rutile cell of 8 TiO<sub>2</sub> formula units in which hafnium replaces 1 of the titanium atoms, (110) thin film strained to match RuO<sub>2</sub> in plane, space group P1, a ≤ b in the ideal rutile setting / LDA (remark: not checked against measurements; for one orientation of the dopants) / a 4.481 Å / unit cell parameter b 4.481 Å / unit cell parameter c 3.077 Å / cell volume divided by the number of formula units 30.89 Å3 / maximum absolute deviation of the lattice angles α, β, γ from 90° 0.9 degrees
SiO2 on Si(110) (model 2), Si atom (bonded to 4 O at 1.53 to 1.69 Å; 1.5 Å from the defect's centre; 3.0 Å into the amorphous SiO2 from the interface) at an O dangling bond (backed by one Si) (charge -1; 3.6 Å into the amorphous SiO2 from the interface) in a stack / HSE06 ΔSCF (remark: atoms' shifts narrowly missed their lab check; one small model of the interface; the frozen core made Si's shifts 12% too large in test molecules; includes this model's interface dipole) / ΔE<sub>B</sub>(Si 2p) referenced to the mean E<sub>B</sub> inside the Si without the defect 1.08 eV
amorphous SiO<sub>2</sub> with a methylated surface, used as a model of SiOCH, having 2.8 Si-CH<sub>3</sub> and 1.4 OH per square nanometer, bis(cyclopentadienyl)ruthenium adsorbed on a full inhibitor layer of acetic acid (bound by AcOH + OH* → C2H3O2* + H2O; 0.7 per nm²), 1.45 nm² surface unit cell, gas-phase pressure of 10 Pa / transition-state theory on HSE06-D3(BJ)//r2SCAN+rVV10 (remark: not checked against measurements; one patch of a glass that a learned potential made; the slab may have a lower form; with estimated vibrations) / log10(equilibrium coverage) of the molecularly adsorbed species at 250 °C, as a fraction of sites and with reactions neglected -6.9
cubic tantalum (Ta) [Im-3m], under uniaxial compression along [110], all other stress components relaxed / r2SCAN / Young's modulus E in the linear elastic regime 180 GPa
gas-phase reaction GeH3(iBu) → GeH4 + Me2C=CH2 / PBE0-D3(BJ) / absolute wavenumber of the transition state's imaginary normal mode 1086 cm^-1 / length of the C-H bond being cleaved at the first-order saddle point 1.820 Å / length of the Ge-C bond being cleaved at the first-order saddle point 2.264 Å / interatomic distance between germanium and hydrogen in the transition state, for the bond that forms 1.738 Å
gas-phase reaction Ti(allyl)Cl3 → TiCl3 + allyl / PBE0-D3(BJ) / shortest Ti-C separation between the reactant's central atom and its leaving ligand 2.168 Å / r<sub>max</sub>(Ti–C), leaving ligand, reactant 2.451 Å / total Wiberg-Mayer bond order to the leaving ligand 1.16 / Bader fragment charge of the leaving ligand before dissociation -0.26 e / electronic dissociation energy to frozen fragments 240 kJ mol⁻¹
wurtzite gallium nitride, phosphorus atom occupying a nitrogen lattice site complexed with a nitrogen vacancy, minimum-energy configuration at every charge state / DD-r2SCAN (remark: not checked against measurements) / Ω<sub>rel</sub> at q = 0 11.7 Å3 / biaxial strain coefficient of the formation energy, (001) plane, tensile strain positive, charge state q = 0 -200 meV/% / rate of change of the formation energy with uniaxial-stress tensile strain along [100], q = 0, lowest value over orientations -95 meV/% / dE_f/dε for uniaxial stress ∥ [100] (ε > 0 in tension, q = 0, max. over orientations) -12 meV/%
hydroxylated monoclinic ZrO2(-111), with 4.5 bridging OH per nm², reaction O-H* + Ru(tmm)(CO)3 → O-Ru(CO)3(tmm·H)* (Ru(tmm)(CO)3 = tricarbonyl(trimethylenemethane)ruthenium) at a full inhibitor layer of bis(dimethylamino)dimethylsilane (bound by SiMe2(NMe2)2 + H* → SiC4H12N* + C2H7N; 2.3 per nm²), 1.33 nm² cell, gas at 10 Pa / transition-state theory on r2SCAN+rVV10 (remark: not checked against measurements; from a constrained structure, not a true saddle; other bonds change too; the reference layer relaxed to a lower form; with estimated vibrations) / Arrhenius E<sub>a</sub> of the reaction from the adsorbed state at 250 °C 4.28 eV / log10 of the pre-exponential factor for the reaction from the adsorbed state in s⁻¹ at 250 °C 13.2 / base-10 logarithm of the unimolecular rate constant from the adsorbed state in s⁻¹ at 250 °C -28.0 / log10 of the fraction of impinging molecules that react at 250 °C -42.9